* α-gallia (space group No. 167), Pd interstitial: HSE (remark: the guest may have taken a host atom's site) shortest Pd–O bond length, q = +4 1.92 Å